{"compound": "wurtzstannite Cu2CdGeS4", "system": "elements: Cu and Ge", "method": "DFT-r2SCAN", "ΔE for the lowest-energy Cu↔Ge site swap [eV]": 2.57}